First-principles data

With PET-OMat-S (machine-learned potential), we obtain for neutral Au_Ca in CaPtAuAl₂ [P4/nmm] (supercell size: 30 atoms, reference: pure elements) a ΔEf of 2.25 eV. Calculations on Nb_Sc (4-fold site) in Sc₂CrC₂ [C2/m] (site fraction 1/12) with OFR2 (remark: doubtful: it includes the strain energy of another functional's geometry) yield a substitution energy of -0.06 eV. With PET-OMat-S (machine-learned potential), we obtain for Sc₂CuGa₂ [C2/m] a VRH shear modulus G of 39.77 GPa, a Hill-averaged Young's modulus of 103.1 GPa, a Poisson's ratio from the Hill-averaged bulk and shear moduli of 0.296, a polycrystalline longitudinal elastic wave velocity vl of 5.070 km s⁻¹, a polycrystalline shear wave velocity of 2.727 km s⁻¹ and a θD from the mean sound velocity of 344.7 K. Calculations on Fe₂Al₃Si [Fd3̄m] with PBEsol+DMFT yield a long-time d-shell moment in the paramagnet (maximum over sites) of 0.245 μ_B and a max. instantaneous d moment of 1.643 μ_B. Calculations on neutral Hᵢ in Ti₃Ni₄Ge₂Si₂ [C2/m] (calculated in a cell of 33 atoms) with r2SCAN yield a displacement d_max of the most displaced host atom of 0.144 Å. With MEAM (force field), we obtain for CoPd₂ [I4/mmm] (remark: without LO-TO splitting) a highest optical phonon frequency at Γ of 290 cm⁻¹. Calculations on N substituting for O in a sheet of Pb2CdO2I2 (1 in 10) with r2SCAN yield an ionization energy of 5.80 eV. With PBEsol, we obtain for Ga2Ti2O7 [P21/c] (remark: without LO-TO splitting) a highest optical phonon frequency at Γ of 994 cm⁻¹.